Calculated properties

1. elemental silicon-I, Au_Si-B_Si, charge +1, spin 1/2, about C3v symmetry: DFT-HSE06 (remark: sensitive to the k-mesh) total gold spin population 0.13 electrons, total boron spin population 0.29 electrons, total silicon spin population 0.57 electrons